Calculated properties

formula  symmetry  case  method  result
Zn4AlVO8  P2/m  +2.4% uniaxial strain along [001]  PBE  longest distance from Al to its first shell of neighbours 1.955 Å; mean transverse strain -0.509 %
LaAlO3  Imma  -  PBEsol  longest distance from Al to its first shell of neighbours 1.899 Å
Ga7AlP6Sb2  Pm  -1% biaxial strain in the (001) plane  PBEsol  longest distance from Al to its first shell of neighbours 2.561 Å; strain normal to the (001) plane 0.753 %
Al3O4  Imma  at 6 GPa  PBE  longest distance from Al to its first shell of neighbours 2.003 Å; change in volume -3.292 %